Computed values

At the GGA-PBEsol level, a Ta4AuC2As(11-20) slab in #187 (slab thickness = 4.8 Å) shows a density of states within about 0.2 eV of the Fermi level of 0.590 states/eV per atom.
According to r²SCAN, the neutral Mo vacancy (V_Mo) in Mo3Ni2N in #213 (periodic cell with 24 atoms) has a mean outward shift of the defect site's first shell of neighbours of -0.057 Å and a largest shift of a host atom of 0.093 Å.
According to SevenNet-l3i5 (machine-learned potential), a neutral Mg-on-P antisite defect (Mg_P) (site 1 of 3) in Mg5P8 in #12 (P-rich environment, 26 atoms per supercell) has a formation energy of 2.8 eV.
According to GGA-PBEsol, a RbAlS2(110) slab in #40 (slab thickness = 7.8 Å) has a surface energy of 0.6 J/m2.
At the GGA-PBEsol level, Zr2Co2Al in #127 shows a bulk modulus of 154 GPa.
According to r²SCAN, Pd2Ni in Immm has a lattice constant a of 2.730 Å, a lattice constant b of 3.631 Å, a lattice constant c of 8.282 Å, a density of 10.99 g/cm³, a mean distance to the nearest neighbour of 2.629 Å and a shortest distance between two atoms of 2.629 Å.
At the r²SCAN level, an Ag2Te2S(010) slab in #12 (slab thickness = 8.5 Å) shows a surface energy of 0.3 J/m2.
At the PET-OMat-S (machine-learned potential) level, Mg2Rh6C in #225 shows a volume of 14 Å³/atom.
According to GGA-PBEsol, SrLaScSnO6 in #146 has a volume of 13 Å³/atom.
At the vdW-DF3-opt2 level, a Sr2AgAl(010) slab in #11 (slab thickness = 7.0 Å) shows a density of states within about 0.2 eV of the Fermi level of 0.734 states/eV per atom.
At the WC level, D019 MoIr3 shows a density of states within about 0.4 eV of the Fermi level of 0.613 states/eV per atom.
According to r²SCAN+SOC, CaLa4N4 in #87 (remark: doubtful: it includes the strain energy of another functional's geometry) has a formation energy of -1.3 eV/atom.
At the HSE level, a P-for-C substitution (P_C) in Cs2MnFeC6N6 in #139 (sublattice concentration 1/12) (remark: doubtful) shows a net spin moment of the cell of 1 μB and a largest spin moment on one atom of 1.048 μB.
According to r²SCAN, the neutral Zr vacancy (V_Zr) in SnZr2MoS8 in #12 (24-atom cell, chemical potentials of the pure elements) has a formation energy of 7.2 eV.
According to r²SCAN, a Se-for-S substitution (Se_S) (site 3 of 3) in CdHg2S3 in #9 (sublattice concentration 1/18) has a substitution energy of 0.0 eV.
At the HSE level, the (10-11) surface of Ta7Ir6 in R-3m (8.9 Å film) shows a theoretical band gap of 0.0 eV.